r2SCAN+rVV10 with HSE06 band edges gives a Pt(110) (Fm-3m)/InSb(110) (F-43m) Schottky contact (remark: this method failed a lab check: a barrier's change between two metals on one substrate) a p-type SBH of 0.240 eV.

r2SCAN with HSE06 band edges predicts that the Ti3Ir/a-Al2O3 interface (remark: a learned potential made the glass; doubtful) has a p-type SBH of 4.61 eV.

r2SCAN with hybrid band edges predicts that the a-Sc0.7Si0.3O1.65/GaN interface (remark: a learned potential made the glass) has a hole barrier height of 0.923 eV.

r2SCAN with hybrid band edges gives the a-Al0.8Zr0.2O1.6/GaN interface (remark: a learned potential made the glass) a hole barrier height of 1.23 eV.

r2SCAN with HSE06 band edges gives the AgPb/a-Al2O3 interface (remark: a learned potential made the glass; doubtful) a p-type SBH of 4.33 eV.

r2SCAN with HSE06 band edges predicts that the PtY/a-HfO2 interface (remark: a learned potential made the glass; doubtful) has a p-type SBH of 4.41 eV.

r2SCAN with hybrid band edges predicts that the a-Ta0.7La0.3O1.34N0.57/4H-SiC interface (remark: a learned potential made the glass) has a hole barrier height of 1.18 eV.

r2SCAN with HSE06 band edges predicts that the Mo3In/a-SiO2 interface (remark: a learned potential made the glass; doubtful) has a p-type SBH of 5.02 eV.